## BN (boron nitride) [P63mc], wurtzite phase, under uniaxial tensile stress in the [2-1-10] direction
DFT-r2SCAN results
remark: not checked against measurements; in r2SCAN an instability sets in before the peak
engineering tensile strain at the peak stress: 22.5 %

## ZrC (zirconium(IV) carbide) [Fm-3m], [100] tensile deformation with full transverse and shear relaxation
DFT-r2SCAN results
remark: not checked against measurements; in r2SCAN an instability sets in before the peak
engineering tensile strain at the peak stress: 20 %

## Pd2Si [P-62m], Fe2P-type structure, in tension along [2-1-10], other stresses relaxed
DFT-PBEsol results
remark: not checked against measurements
engineering tensile strain at the peak stress: 12.5 %

## KTaO3 (potassium tantalum oxide) [Pm-3m], cubic perovskite, uniaxial tension along [100], lateral stresses relaxed
RPBE results
remark: not checked against measurements; in r2SCAN an instability sets in before the peak
engineering tensile strain at the peak stress: 22.5 %